According to PBEsol on r²SCAN+rVV10 geometries, a shorted capacitor of polar (Pca21) Hf0.5Zr0.5O2 (001) between Ti-ended TiN(111) electrodes (8 cation planes thick, ordered alloy, rock-salt TiN strained to fit the film, abrupt single-domain model, polarization counted from cubic fluorite, with W in place of all the outermost cations and 1 O added for each outermost cation at its top interface, polarized away from the top interface) (remark: not checked against measurements; the film became distorted at an interface; the reference film became distorted at an interface) has a change in electron barrier height at the top interface relative to the stoichiometric interface of 1.16 eV.

According to PBEsol on r²SCAN+rVV10 geometries, a short-circuited Mo(110)/Hf₀.₅Zr₀.₅O₂(001)/Mo(110) capacitor with a polar Pca2_1 film (8 cation planes thick, ordered alloy, bcc Mo strained to fit the film, abrupt single-domain model, polarization counted from cubic fluorite, with Mo in place of all the outermost cations and 1 O added for each outermost cation at its top interface, polarized toward the top interface) (remark: not checked against measurements) has a change in electron barrier height at the top interface relative to the stoichiometric interface of 0.74 eV.